Calculations on a 2D slab of magnesium platinum oxide (MgPt3O8) (space group R-3m) (2 ML) with rVV10 yield a cleavage energy Ecl of 0.49 J m-2. With HSE06 hybrid DFT, we obtain for a (11-20) slab of intermetallic MgAg3Ga3 (space group R-3m) (film thickness 8.3 Å) (remark: doubtful: it includes the strain energy of another functional's geometry) a surface energy γ of 0.69 J m-2.